Calculated properties

Crystal & System & Theory & Remark & Decadic logarithm of the maximum rate coefficient in s⁻¹ at 300 °C in 100 Pa of N2 \\
\hline
gas-phase reaction Ir(CH2CHCHCH2)Cp → Ir(CH2CHCHCH2) + Cp & - & a collision-limit estimate on ωB97M-V//PBE0-D3(BJ) with Lindemann falloff & not checked against measurements & -27.3 \\
gas-phase reaction RuOF4 → RuF4 + O & - & a collision-limit estimate on CCSD(T)//PBE0-D3(BJ) with Lindemann falloff & not checked against measurements; the products need a change of spin & -12.7 \\
gas-phase reaction Ir(cod)Cp → IrCp + cod & cod: 1,5-cyclooctadiene & a collision-limit estimate on PBE0-D3(BJ) with Lindemann falloff & not checked against measurements; the products need a change of spin & -24.8 \\
the gas-phase reaction CH3CH(CH3)CHC(CH3)CH3 → CH3CHCHC(CH3)CH3 + CH3 & - & a collision-limit estimate on CCSD(T)//PBE0-D3(BJ) with Lindemann falloff & not checked against measurements & -8.3 \\
gas-phase reaction Ru(C2H5)Cp(CO)2 → RuCp(CO)2 + C2H5 & - & a collision-limit estimate on CCSD(T)//PBE0-D3(BJ) with Lindemann falloff & not checked against measurements & -1.0 \\
gas-phase reaction BH2Br → BH2 + Br & - & a collision-limit estimate on CCSD(T)//PBE0-D3(BJ) with Lindemann falloff & not checked against measurements & -28.3 \\
gas-phase reaction CH3CHCO → CH3CH + CO & - & a collision-limit estimate on CCSD(T)//PBE0-D3(BJ) with Lindemann falloff & not checked against measurements; the products need a change of spin & -10.2 \\
gas-phase reaction Si(CH3)3(OC(CF3)(CHC(CF3)(O))) → Si(CH3)2(OC(CF3)(CHC(CF3)(O))) + CH3 & - & a collision-limit estimate on r2SCAN-D4//PBE0-D3(BJ) with Lindemann falloff & not checked against measurements & 6.2 \\
gas-phase reaction Al(Me-amd)(CH3)2 → Al(CH3)2 + Me-amd & Me-amd: N,N'-dimethylacetamidinate & a collision-limit estimate on r2SCAN-D4//PBE0-D3(BJ) with Lindemann falloff & not checked against measurements & -23.4 \\
gas-phase reaction Si(CH3)3(N(CH3)2) → Si(CH3)3(NCH3) + CH3 & - & a collision-limit estimate on ωB97M(2)//PBE0-D3(BJ) with Lindemann falloff & not checked against measurements & -12.9 \\
gas-phase reaction CH3C(O)CHCO → OCCHCO + CH3 & - & a collision-limit estimate on ωB97M(2)//PBE0-D3(BJ) with Lindemann falloff & not checked against measurements & -13.8 \\
gas-phase reaction BCl3 → BCl2 + Cl & - & a collision-limit estimate on CCSD(T)//PBE0-D3(BJ) with Lindemann falloff & not checked against measurements & -30.8 \\